DFT results

Formula & System & Method & Remark & E$_B$(Sn 3d) − E$_B$(Sn 3d, perfect crystal) [eV] & Sn 3d BE shift due to initial-state effects, relative to the perfect lattice [eV] & Screening contribution to the Sn 3d binding-energy shift with respect to the pristine crystal [eV] \\
\hline
rutile SnO$_2$ & Mg$_\text{Sn}$ center, charge -2, atom: Sn with 6 O at 2.01 to 2.11 Å, 3.1 Å from the defect & r²SCAN ΔSCF & such values missed their lab check, which had only other elements & -0.96 & -0.96 & 0.00 \\